Compound	Symmetry	System	Method	Remark	Theoretical electronic band gap [eV]
Sr2H4SeS3	Cm	uniaxial strain ∥ [001]: -3%	GW (G0W0 from r2SCAN)	-	5.47
Ag2KSbSe4	I-42m	+0.5% equibiaxial strain in (100)	r2SCAN-L	doubtful: the gap is so narrow that the bands may be crossed or inverted	0.11
GaIn2P3	R3	-	LC-ωPBE	-	6.26
SnNi2Rh	P4/mmm	-	HSEsol	-	0.00